Calculated properties

* Ru(0001), with a quarter layer of O in hcp hollows (2×2), reaction Hf(NMe2)4 → C8H23HfN4* + H* (by C-H scission, on the surface's metal atoms; Hf(NMe2)4 = tetrakis(dimethylamido)hafnium) at a full inhibitor layer of aniline (bound by aniline → C6H6N* + ½ H2; 4.0 per nm²), less one molecule per cell,, 1.76 nm² cell, gas at 10 Pa: transition-state theory on rev-vdW-DF2//r2SCAN+rVV10 (remark: not checked against measurements; with estimated vibrations) Arrhenius activation energy of the reaction from the adsorbed state (250 °C) 0.86 eV, log10 of the rate constant of the reaction from the adsorbed state in s⁻¹ (250 °C) 1.5, log10 of the reverse rate constant in s⁻¹ (250 °C) 12.6, log10 of the reaction probability per collision (250 °C) -10.1
* bare Cu(111), reaction C2H2N3* + H2 → triazole + H* at a full inhibitor layer of 1,2,4-triazole (bound by triazole → C2H2N3* + ½ H2; 5.4 per nm²), 1.48 nm² cell: rev-vdW-DF2//r2SCAN+rVV10 (remark: r2SCAN+rVV10 missed its lab check on layers' densities and losses) reaction energy (from the separated reactants to the adsorbed products) -0.06 eV, reaction energy (from the separated reactants to the separated products) 0.38 eV, desorption energy of the gaseous product 0.44 eV
* a-Si3N4 slab terminated by NH2 (4.3 nm⁻²) and NH (4.3 nm⁻²), reaction N-H* + HfCp(NMe2)3 → N-Hf(NMe2)3* + CpH (HfCp(NMe2)3 = (cyclopentadienyl)tris(dimethylamido)hafnium), 1.16 nm² cell, gas at 10 Pa: transition-state theory on HSE06-D3(BJ)//r2SCAN+rVV10 (remark: r2SCAN+rVV10 missed its lab check on sticking probabilities; a lower, reacted state exists; crowded by its periodic images; its edge-sharing tetrahedra may be unusually reactive; one patch of a glass that a learned potential made; the slab has a lower form; with estimated vibrations) log10 of the rate constant of the reaction from the adsorbed state in s⁻¹ (250 °C) -0.3
* bare TiN(100), reaction [C2H5S]* + Ru(tmm)(CO)3 → [C2H5S]Ru(tmm)(CO)2* + CO (Ru(tmm)(CO)3 = tricarbonyl(trimethylenemethane)ruthenium) at a full inhibitor layer of diethyl disulfide (bound by Et2S2 → 2 C2H5S*; 2.8 per nm²), less one molecule per cell,, 1.78 nm² cell: optB88-vdW//r2SCAN+rVV10 (remark: not checked against measurements; other bonds change too) reaction energy (from the separated reactants to the adsorbed products) 0.01 eV, reaction energy (from the separated reactants to the separated products) 0.03 eV